{"formula": "clean Mo(110)", "case": "O atom (bonded to Ru, and to 3 Mo of the surface; one of 3 alike) of intact adsorbed RuO4, θ = 0.89 nm⁻²", "xc": "r2SCAN ΔSCF on r2SCAN+rVV10 geometries", "remark": "its lab check passed, but had no case like this; partly dissociated, with a bond stretched by over 18%; at best metastable, as a reacted form is lower", "EB(O 1s) (EF = 0, calibrated to one experimental line) [eV]": 530.86}
{"formula": "the gas-phase dissociative ionization e⁻ + SeCl(OiPr) → Se(OiPr) + Cl⁺ + 2 e⁻", "xc": "CCSD(T)//ωB97X-D3(BJ)", "remark": "not checked against measurements", "reaction threshold energy from thermochemistry at 0 K [eV]": 15.51}
{"formula": "gaseous RuMeF3", "case": "name: trifluoro(methyl)ruthenium", "xc": "ωB97X-D3(BJ)", "remark": "a ground state's spin is unsure", "minimum Hirshfeld spin population on any F atom": 0.06, "most positive spin population of an individual fluorine atom from Hirshfeld analysis": 0.18}
{"formula": "clean Ru(0001)", "case": "band of the twist of CH2 bonded to C and S (mixed with the rock of CH3 bonded to C; one mode per cell) at the reacting site after the step EtSH → SEt* + H* (EtSH dissociates at a bond to H), supercell cross-section 1.0 nm²", "xc": "r2SCAN+rVV10", "remark": "not checked against measurements; the product may have lower forms", "infrared band strength per cell for out-of-plane polarisation [km/mol]": 0.1}
{"formula": "bond-breaking step that turns adsorbed Ti(NH2)F2 into adsorbed Ti(NH2)F plus fluorine adatom on N/Ti-terminated TiN(100)", "xc": "optB88-vdW//rev-vdW-DF2", "remark": "this method puts whole depositions too far uphill", "reaction energy at infinite separation of the adsorbed species [eV]": 0.58}
{"formula": "amorphous Si3N4 film surface with NH2 and NH site densities of 4.3 and 4.3 nm⁻², respectively", "case": "tricarbonyl(trimethylenemethane)ruthenium adsorbed on a full inhibitor layer of acetic acid (bound by AcOH + NH2* → C2H3O2* + NH3; 4.3 per nm²), less one molecule per cell,, simulation cell cross-section 1.16 nm²", "xc": "transition-state theory on optB88-vdW//r2SCAN+rVV10", "remark": "not checked against measurements; one patch of a glass that a learned potential made; the slab has a lower form; with estimated vibrations", "Arrhenius Ea for molecular desorption at 250 °C [eV]": 0.72, "log10(k_des/s⁻¹) for molecular desorption at 150 °C": 8.9, "log10(k_des/s⁻¹) for molecular desorption at 250 °C": 10.6, "log10(k_des/s⁻¹) for molecular desorption at 350 °C": 11.7}
{"formula": "Ir3ScSi7", "sg": "R-3c, #167", "case": "structure optimized with r2SCAN", "xc": "r2SCAN + SOC", "remark": "its Fermi surface is small, so slight doping could change this greatly", "ballistic conductance per unit area across the (0001) plane [×10¹⁵ S/m²]": 0.0232, "ballistic conductance per unit area across the (10-10) plane [×10¹⁵ S/m²]": 0.0295, "ballistic conductance per unit area across the (11-20) plane [×10¹⁵ S/m²]": 0.0294, "ballistic conductance per unit area across the (10-11) plane [×10¹⁵ S/m²]": 0.0299}
{"formula": "clean Ge(001)-2×1", "case": "neutral As atom on Ge's site, 1.28 nm² cell", "xc": "r2SCAN+rVV10", "mean As-host bond distance (As in the 6th atomic layer) [Å]": 2.50, "mean length of the As atom's bonds to the host (in the ninth atomic layer) [Å]": 2.50}
{"formula": "low-density amorphous structure of InGaZnO4 at 5.24 grams per cubic centimetre", "case": "O atom (of a hydroxyl; neighbours In at 2.11 Å (which has 5 O), Zn at 2.17 Å (4 O), Zn at 2.19 Å (4 O); H at 0.973 Å; 0.97 Å from the defect) at interstitial H (charge +1; as a hydroxyl; nearest metals In at 2.6 Å, Zn at 2.7 Å, Zn at 2.7 Å, Zn at 2.7 Å and Ga at 3.3 Å)", "xc": "r2SCAN ΔSCF", "remark": "a learned potential made the glass; without the cell's charged background, about 0.2 eV higher per unit of positive charge", "XPS chemical shift ΔEb of the O 1s level relative to its mean in the defect-free film [eV]": 2.01}
{"formula": "gaseous MoO2(OMe)2", "case": "name: dimethoxodioxomolybdenum", "xc": "PBE0-D3(BJ)//ωB97X-D3(BJ)", "remark": "not checked against measurements", "vertical IP [eV]": 10.52, "adiabatic ionization energy [eV]": 10.03, "vertical electron affinity EA_v [eV]": 0.11, "adiabatic electron affinity (AEA) [eV]": 1.31, "negative-ion vertical detachment energy [eV]": 2.25}
{"formula": "gas-phase ion-pair formation e⁻ + SiMe2(nPr) → SiMe(nPr)⁺ + CH3⁻ + e⁻", "xc": "ωB97M-V//ωB97X-D3(BJ)", "remark": "not checked against measurements", "reaction threshold energy from thermochemistry at 0 K [eV]": 9.98}
{"formula": "MeNH2 adsorbed on amorphous HfO2 with 6.7 OH per nm²", "case": "intact molecule, surface coverage 0.84 nm^-2", "xc": "RPA+rSE@PBEsol//r2SCAN+rVV10", "remark": "not checked against measurements; one small patch, and a learned potential made the glass", "adsorption energy (negative if bound) [eV]": -1.27}
{"formula": "free pair of neutral rhodium and bismuth atoms", "case": "lowest-energy spin-unrestricted solution found", "xc": "scalar-relativistic r2SCAN", "number of spin-up minus spin-down electrons with the atoms 1.6 Å apart": 0.00, "number of spin-up minus spin-down electrons with the atoms 1.8 Å apart": 0.00, "number of spin-up minus spin-down electrons with the atoms 2 Å apart": 0.00, "number of spin-up minus spin-down electrons with the atoms 2.2 Å apart": 0.00, "number of spin-up minus spin-down electrons with the atoms 2.4 Å apart": 4}
{"formula": "h-BN", "sg": "P63/mmc, #194", "case": "C interstitial defect", "xc": "G₀W₀@r2SCAN + r2SCAN+rVV10 relaxation energies", "remark": "a lower state may be missing; the host's gap may be too narrow; not converged with the cell's size; not checked against measurements", "(1+/0) CTL above the VBM [eV]": 1.91, "(0/1−) CTL above the VBM [eV]": 2.50, "(1−/2−) CTL above the VBM [eV]": 4.18}
{"formula": "4H-CSi", "case": "C–C defect pair (C(Si)–C(i)), 4H polytype, charge +1, Cs symmetry, local vibrational mode: the 2nd highest of 7", "xc": "r²SCAN", "ω_harm [cm^-1]": 1114, "harmonic vibrational frequency with carbon-13 substituted for both of the defect's carbon-12 atoms [cm^-1]": 1090}
{"formula": "NTa", "sg": "P-6m2, #187", "case": "free-standing (0001) slab, 1.01 nm thick,, 7-layer slab, Ta-terminated on both sides", "xc": "r²SCAN", "remark": "magnetic here, unlike the bulk, perhaps spuriously", "optimized spacing between layers 1 and 2, counted from the top surface [Å]": 1.467, "optimized spacing between layers 2 and 3, counted from the top surface [Å]": 1.416, "optimized spacing between layers 3 and 4, counted from the top surface [Å]": 1.450}
{"formula": "clean monoclinic ZrO2(-111) slab", "case": "surface O atom (bonded to 3 Zr, and to Hf of the adsorbate; 0.4 Å below the adsorbate-free surface's top heavy atom) beside intact adsorbed Hf(NEtMe)4, θ = 0.75 nm⁻²", "xc": "HSE06 ΔSCF on r2SCAN+rVV10 geometries", "remark": "its lab check passed, but had no case like this", "EB(O 1s) (adsorbate-free surface E_vac = 0, calibrated to one experimental line) [eV]": 534.97, "O 1s binding energy shift relative to the substrate peak [eV]": -0.21}
{"formula": "amorphous In-Ga-Zn oxide (In:Ga:Zn = 3:1:1)", "case": "O atom (bonded to 4 In; 2.67 Å from the defect) at interstitial H (charge -1; as H on metal; nearest metals In at 1.9 Å, In at 2.1 Å, In at 2.9 Å, In at 3.2 Å and In at 3.7 Å)", "xc": "HSE06 on r2SCAN geometries", "remark": "such values missed their lab check; a learned potential made the glass; usually not the lowest form at this charge; includes a lasting rearrangement of the glass", "¹⁷O NMR quadrupolar coupling parameter C_Q [MHz]": -1.10}
{"formula": "Hf(CH3)Cp adsorbed on Hf/N-terminated HfN(100)", "xc": "optB88-vdW//rev-vdW-DF2", "remark": "the same calculation in rev-vdW-DF2 missed its lab check; the program warned about an electronic state", "formation energy E_f with respect to solid hafnium and gaseous CH4 and H2 [eV]": 4.18}
{"formula": "wurtzite AlN with Li on 4.17% of the cation sites and V on 4.17% of the cation sites", "case": "stress-free, one quasi-random Al44Li2V2N48 cell, lowest unconstrained path found for polarization reversal in 48 formula units", "xc": "HSE06 on r2SCAN+rVV10 geometries", "remark": "not checked against measurements", "ferroelectric switching barrier [meV per formula unit]": 78.9}
{"formula": "clean W(110)", "case": "reaction MoO2Cl2 → MoO2Cl* + Cl* at a full inhibitor layer of acetic acid (bound by AcOH → C2H3O2* + ½ H2; 7.4 per nm²), less one molecule per cell,, simulation cell cross-section 1.48 nm²", "xc": "r2SCAN+rVV10", "remark": "not checked against measurements; an unconfirmed saddle; the inhibitors move aside, over an unknown barrier", "ETS relative to the separated reactants [eV]": 0.27, "ETS − EIS, with the adsorbed state as initial state (IS) [eV]": 1.87}
{"formula": "Si(001)/SiO2 system", "case": "Si dangling bond (backed by three Si, a model of the Pb1 centre) with added OH near the interface, 0.7 Å on the silicon side of interface no. 2", "xc": "HSE", "remark": "one site in one model", "net spin moment, q = 0 [Bohr magnetons]": 0.00}
{"formula": "a 4-layer stack of H-MoTe2 in AbA CaC AbA BaB stacking", "case": "sites lettered from the bottom, anions in capitals", "xc": "DFT-LDA", "remark": "not checked against measurements; the LDA lacks long-range dispersion", "interlayer adhesion energy per interface [meV/Å^2]": 14.26}
{"formula": "the reaction SiHOC(CH3)(CHC(CH3)(O))* → acac* + SiH* on Ir(211)", "case": "acac: acetylacetonate", "xc": "r2SCAN+rVV10//rev-vdW-DF2", "remark": "the same calculation in rev-vdW-DF2 missed its lab check", "forward activation barrier from the adsorbed reactant [eV]": 0.56}
{"formula": "a-In-Zn-O (cation ratio In:Zn = 1:2)", "case": "O atom (bonded to 3 In and 1 Zn; 3.22 Å from the defect) at an O vacancy (charge 0; the missing O was bonded to 3 In and 1 Zn; nearest metals In at 1.2 Å, Zn at 2.1 Å, In at 2.3 Å, In at 3.1 Å and In at 3.2 Å)", "xc": "r²SCAN", "remark": "such values missed their lab check; a learned potential made the glass; the structure isn't a minimum in HSE06; the sign means little, as η is near 1", "¹⁷O NMR quadrupolar coupling parameter C_Q [MHz]": -1.45, "η (EFG)": 0.95}
{"formula": "reaction Al(N(CH3)2)(C2H5)2* → Al(N(CH3)2)(C2H5)* + C2H5* on Al-terminated Al3Ti(110)", "xc": "rev-vdW-DF2", "remark": "this method puts whole depositions too far uphill", "reaction energy at infinite separation of the adsorbed species [eV]": -0.18}
{"formula": "O-vacancy defect near the interface of an amorphous Al2O3 film on amorphous InGaZn4O7", "case": "layer: amorphous Al2O3, distance from interface 1: 3.0 Å, bonded atoms: 3 Al", "xc": "HSE", "remark": "one site in one model; one charge is only metastable; includes a wider rearrangement of the stack; not converged with the cell's size; this method missed its lab check", "ε(+1/0) − E_VBM, a-InGaZn4O7 [eV]": 2.57, "thermodynamic transition level (+1/0), energy below the conduction band minimum of amorphous InGaZn4O7 [eV]": -0.10, "ε(+1/0) − E_VBM, a-Al2O3 [eV]": 2.59, "thermodynamic transition level (+1/0), energy below the conduction band minimum of amorphous Al2O3 [eV]": 2.85}
{"formula": "one cobalt atom on an unsupported, defect-free monolayer of 1H-MoTe2", "xc": "RPBE on r2SCAN+rVV10 geometries", "remark": "the same calculation in r2SCAN+rVV10 missed its lab check", "depth of the deepest binding site below the free-atom energy (positive if bound) [eV]": 2.92, "transition-state energy for penetration relative to the free atom [eV]": -0.84}
{"formula": "HF-adsorbed α-quartz SiO2(0001) (3.5 molecules/nm², initially bare with Si–O–Si termination)", "case": "reaction HF(g) → HF(surface, split or whole), 1.44 nm^2 surface supercell", "xc": "HSE06//r2SCAN+rVV10", "remark": "not checked against measurements; a rebuilt layer, which a real surface needn't reach", "coverage-averaged reaction energy, 0 → this coverage [eV]": -1.11, "coverage-averaged reaction energy, 2.8 nm⁻² → this coverage [eV]": -0.99}
{"formula": "the reaction SiI3N(CH3)2* → SiI2N(CH3)2* + I* on Si-terminated C54-TiSi2(111)", "xc": "optB88-vdW//rev-vdW-DF2", "remark": "not checked against measurements", "reaction energy at infinite separation of the adsorbed species [eV]": -1.22}
{"formula": "amorphous WO3 with 4.1 OH per nm² (a model of tungsten's native oxide)", "case": "reaction O-[C3H9Si]* + MoCl5 → O-MoCl4* + [C3H9Si]Cl at a full inhibitor layer of (dimethylamino)trimethylsilane (bound by SiMe3(NMe2) + H* → SiC3H9* + C2H7N; 2.7 per nm²), 1.46 nm² cell", "xc": "HSE06-D3(BJ)//r2SCAN+rVV10", "remark": "not checked against measurements; a surface atom is drawn up, over an unknown barrier; an unconfirmed saddle; one patch of a glass that a learned potential made", "ETS relative to the separated reactants [eV]": 1.53, "ETS − EIS, with the adsorbed state as initial state (IS) [eV]": 2.17}
{"formula": "a-Si3N4 with 4.3×10¹⁴ cm⁻² NH2 and 4.3×10¹⁴ cm⁻² NH versus a-SiO2 with 4.1×10¹⁴ cm⁻² OH", "case": "initial uptake of MoCl5 after the inhibitor (dimethylamino)trimethylsilane (100 Pa; a full layer wherever it stays), precursor partial pressure 10 Pa", "xc": "transition-state theory on r2SCAN+rVV10 (no better than guessing on published processes)", "remark": "this method missed its lab check on sticking probabilities; first steps on ideal surfaces, not a film's selectivity; one patch of a glass that a learned potential made; the slab has a lower form; this approach missed its lab check on selectivity", "decadic logarithm of the uptake rate ratio r(Si3N4)/r(SiO2) at 250 °C": 16.2}